Ca₄Sr₄Si₃Ge (space group I4mm)
functional: optPBE-vdW
polycrystalline P-wave velocity: 4.503 km s⁻¹
transverse wave speed c_T in a polycrystalline solid: 2.595 km s⁻¹
θ_D^el: 272.0 K

Hf₃SnO₈ (hafnium tin oxide) (space group P4̄3m)
functional: MACE-MPA-0 (machine-learned potential)
polycrystalline P-wave velocity: 5.417 km s⁻¹
transverse wave speed c_T in a polycrystalline solid: 2.132 km s⁻¹
θ_D^el: 320.9 K

CoNiB₂ (cobalt nickel boride) (space group Pmc2₁)
functional: GGA-PBEsol
polycrystalline P-wave velocity: 8.036 km s⁻¹
transverse wave speed c_T in a polycrystalline solid: 4.240 km s⁻¹
θ_D^el: 714.6 K